DFT results

formula & case & method & remark & activation barrier from the adsorbed reactant [eV] \\
\hline
dissociation step *Mo(OH)Cl$_4$ → *MoCl$_4$ + *OH on the (110) facet of Mo & - & r²SCAN+rVV10//rev-vdW-DF2 & the same calculation in rev-vdW-DF2 missed its lab check & 0.30 \\
the reaction Ru(acac)3* → Ru(CH3C(O)CHC(CH2)O)(acac)2* + H* on Ru(10-11) & acac: acetylacetonate & r²SCAN+rVV10//rev-vdW-DF2 & the same calculation in rev-vdW-DF2 missed its lab check; close to its periodic image, so may depend on the cell's size; the barrier may be far too high, as the path may not begin at the reactant's lowest pose & 0.60 \\